Calculated properties

Calculations on the La(Zr)-F(O) associate in zircon-type ZrSiO4 (charge +1, spin 1/2, about C1 symmetry, nucleus: Zr with 8 O at 2.05 to 2.31 Å, 2.11 Å from the atom with the most spin) with DFT-HSE06 (remark: the defect's images may have set the spin's place; the isotropic part is numerically unsure by about 3 MHz; the isotropic part lacks core polarization) yield an a_iso(⁹¹Zr) of 10.7 MHz.
With PBEsol on HSE06 geometries, we obtain for the Si(Zr)-Ge(Zr) associate in monoclinic zirconia [P21/c] (charge +1, spin 1/2, about C1 symmetry, nucleus: Zr with 7 O at 2.04 to 2.27 Å, 2.25 Å from the atom with the most spin) (remark: the isotropic part is numerically unsure by about 3 MHz; the isotropic part lacks core polarization) an a_iso(⁹¹Zr) of 5.34 MHz.
With PBEsol on HSE06 geometries, we obtain for the Vac(O)-W(Hf) associate in ordered Hf0.5Zr0.5O2 [Pc] (polar orthorhombic phase, Hf and Zr in alternate (001) planes, charge +1, spin 1/2, on the O site with 2 Hf and 2 Zr at a mean 2.19 Å, about C1 symmetry, nucleus: Zr with 6 O at 2.06 to 2.23 Å, 3.41 Å from the atom with the most spin) (remark: hardly checked against measurements for such a metal; the isotropic part is numerically unsure by about 3 MHz; the isotropic part lacks core polarization) an a_iso(⁹¹Zr) of 7.17 MHz.
Calculations on the Zr(Y)-Hf(Y) associate in C-type yttrium oxide (charge +1, spin 1/2, on the Y site with 6 O at a mean 2.28 Å and the Y site with 6 O at a mean 2.28 Å, about C1 symmetry, nucleus: Zr with 6 O at 2.11 to 2.26 Å, part of the defect and with the most spin) with r²SCAN on HSE06 geometries (remark: hardly checked against measurements for such a metal; much of the isotropic part may be the PAW potential's error; the isotropic part is numerically unsure by about 3 MHz; the orbital term is left out, and may be large; the isotropic part lacks core polarization; in a test radical the isotropic part was over 25% off the all-electron value) yield an a_iso(⁹¹Zr) of -38.0 MHz.
Calculations on the O(i)-Zr(In) associate in c-indium oxide (charge 0, spin 1/2, on the In site with 6 O at a mean 2.19 Å, about C1 symmetry, nucleus: Zr with 7 O at 2.01 to 2.23 Å, part of the defect, 2.01 Å from the atom with the most spin) with PBEsol on HSE06 geometries (remark: this charge is never the stable one; the isotropic part is numerically unsure by about 3 MHz; the isotropic part lacks core polarization) yield an a_iso(⁹¹Zr) of 9.12 MHz.
Calculations on the Zr(Si)-Zr(Si) associate in quartz (silica) [P3221] (charge +1, spin 1/2, about C1 symmetry, nucleus: Zr with 4 O at 1.91 to 2.10 Å, part of the defect, 2.1 Å from the atom with the most spin) with r²SCAN on HSE06 geometries (remark: the isotropic part is numerically unsure by about 3 MHz; the isotropic part lacks core polarization; in a test radical the isotropic part was over 25% off the all-electron value) yield an a_iso(⁹¹Zr) of 14.2 MHz.
With DFT-HSE06, we obtain for the Zr(Al)-Mg(Al) associate in aluminum nitride (charge -1, spin 1/2, about Cs symmetry, nucleus: Zr with 5 N at 1.99 to 2.73 Å, part of the defect and with the most spin) (remark: hardly checked against measurements for such a metal; much of the isotropic part may be the PAW potential's error; the isotropic part is numerically unsure by about 3 MHz; the orbital term is left out, and may be large; the isotropic part lacks core polarization) an a_iso(⁹¹Zr) of 92.1 MHz.